Simulation summary

- Bi3V16O32 (space group P1): r²SCAN+U with the gap of HSE06, with independent particles extinction coefficient k of the film at 365 nm 0.59, index of refraction of the film at 365 nm 2.15
- Mg3Nb2O8 (space group Cmce): r²SCAN ε_∞ 3.41, lowest zone-centre optical mode frequency 104 cm⁻¹, frequency of the highest optical mode at the Γ point (LO–TO splitting included) 891 cm⁻¹
- (20-1)-oriented Cu2In2Se3S surface (space group C2): r²SCAN+rVV10 surface formation energy 0.59 J m-2
- chalcopyrite MgSiP2 (space group I-42d): HSE06 hole Fermi surface complexity factor (HSE06) 0.9, HSE06 hole effective mass along the lightest direction 0.34 m0, maximum effective mass of holes over all directions with the HSE06 hybrid functional 0.61 m0, minimum same-k energy spacing between the topmost valence band and the next near the valence band maximum in HSE06 0.25 eV, assured valence-band Fermi surface complexity factor N_v*K* from HSE06 0.9, assured hole DOS mass m_dh calculated with the HSE06 hybrid functional 0.46 m0